First-principles data

When an N atom (bonded to H and 2 B; one of 3 alike) of gaseous borazine (isolated molecule) is calculated with CCSD(T) with a fixed core hole on r2SCAN+rVV10 geometries, the ΔEB(N 1s) relative to N bound to 3 H in NH₃(g) is -0.99 eV.